DFT results

We ran DFT (LDA) on tetragonal Sr3ZnN2O (P4/mmm) and found that its hole mass (harmonic mean over directions) is 0.655 m_e, its shear modulus (Hill average) is 49.03 GPa, its Young's modulus (Hill average) is 124.1 GPa, its elastic constant C11 is 154.3 GPa and its elastic constant C12 is 49.35 GPa.

When hexagonal LiBeAs (P63mc) is calculated with DFT-PBEsol, the hole mass (harmonic mean over directions) is 0.227 m_e, the shear modulus (Hill average) is 62.33 GPa, the Young's modulus (Hill average) is 146.0 GPa, the elastic constant C11 is 163.9 GPa and the elastic constant C12 is 45.48 GPa.

We ran DFT-r2SCAN on trigonal ordered Zn0.25Cd0.75Te (P3m1) and found that its hole mass (harmonic mean over directions) is 0.253 m_e.

When monoclinic LaAlTa2O8 (P2/m) is calculated with DFT-r2SCAN, the hole mass (harmonic mean over directions) is 2.252 m_e.

When monoclinic PtSnS2Se (C2/m) is calculated with rVV10, the hole mass (harmonic mean over directions) is 1.007 m_e.

When tetragonal PbSi6C7 (I-4m2) is calculated with rev-vdW-DF2, the hole mass (harmonic mean over directions) is 0.825 m_e.

We ran r²SCAN+D3(BJ) on Cs3RbSr2Ca2As4 (Fmm2) and found that its hole mass (harmonic mean over directions) is 0.985 m_e.

When Cu2MgSiS2Te2 (Fmm2) is calculated with HSE12+SOC, the hole mass (harmonic mean over directions) is 0.425 m_e, the shear modulus (Hill average) is 25.61 GPa, the Young's modulus (Hill average) is 66.88 GPa, the highest zone-centre vibration of the computed cell is 461.6 cm⁻¹, the Poisson's ratio (Hill average) is 0.306 and the longitudinal speed of sound in a polycrystal is 4.512 km/s.